First-principles data

Task: estimate the DFT (PBEsol) result for In3NbS4 in I-43m, no. 217.
Answer: me* 0.63 m_0

Q: What does HSE06 hybrid DFT give for La2AlGaO6 in R-3, no. 148?
A: The calculated lowest direct band-gap energy E_dir is 5.952 eV.